{"compound": "Cd3Se2Te3Zn2", "space_group": "Imm2, orthorhombic", "system": "under biaxial strain of +2% in the (010) plane", "method": "Stillinger-Weber (force field)", "E_strain [meV/atom]": 6.173, "average in-plane normal stress (+ tensile, − compressive) [GPa]": 1.687}
{"compound": "Pb5S2Se3", "space_group": "I4/mmm", "system": "+3% biaxial strain in the (001) plane", "method": "DFT (r2SCAN)", "volume [Å3/atom]": 30}
{"compound": "molybdenum indium gallium oxide Mo2InGaO8", "space_group": "Imm2, orthorhombic", "method": "hybrid DFT (HSE06)", "formation energy per atom [eV/atom]": -1.8}
{"compound": "AsNbSi", "space_group": "P4/nmm, tetragonal", "method": "DFT (r2SCAN)", "N(E) within ~0.2 eV of EF [states/eV per atom]": 0.184}